Compound, Symmetry, Theory, Result
AlGeTe, R-3m, DFT-HSE06, calculated direct band gap 1.30 eV
CdMg2Se3, Cc, PBE0, calculated direct band gap 3.47 eV; D_calc 4.06 g/cm³; energy relative to the most stable decomposition products 5 meV/atom
FeLu8Ge3O20, P1, DFT-HSE06, calculated direct band gap 2.40 eV
In2Mg3Se6, R3, r2SCAN+rVV10, calculated direct band gap 1.50 eV